Computed values

At the r2SCAN+rVV10 level, the reaction Si-O + HCl → Si-Cl + H-O of one molecule with one Si-O bond in OSG (SiCOH) with two methyl groups per three Si atoms (modeled as Si27C18O45H54) (product structure, for one Si–O bond (1.65 Å, Si–O–Si angle 127°) chosen for a low-lying TS, with 3 O and 1 C around the attacked Si and 2 Si around the leaving O) (remark: the glass is a bond-switching model) shows a distance from the attacked Si to the leaving O of 3.37 Å, a distance from the attacked Si to the molecule's Cl of 2.08 Å, a distance from the molecule's Cl to the transferred H of 2.31 Å and a distance from the leaving O to the transferred H of 0.96 Å.